DFT results

According to r²SCAN, a chlorine interstitial (Cl_i) in NTiZr in Pmmn, orthorhombic has a binding energy of a single interstitial Cl atom of 0.89 eV, a volume occupied by a single inserted Cl atom of 13.2 Å^3 and a change in total magnetic moment of the cell on adding one Cl atom of 0.00 μ_B. At the HSE06 level, K2PtTe2 in Immm, orthorhombic shows a calculated E_gap of 1.54 eV.